Computed values

| formula | case | method | remark | a_iso(¹¹⁹Sn) [MHz] | anisotropic ¹¹⁹Sn hyperfine coupling constant b (A∥ = a + 2b) [MHz] |
|---|---|---|---|---|---|
| rutile SnO₂ | Mo_Sn, charge +1, spin 1/2, about D2h symmetry, nucleus: Sn with 6 O at 2.05 to 2.10 Å, 3.21 Å from the atom with the most spin, mean of 2 alike | DD-PBE0 on HSE06 geometries | the isotropic part lacks core polarization | -893 | -15.0 |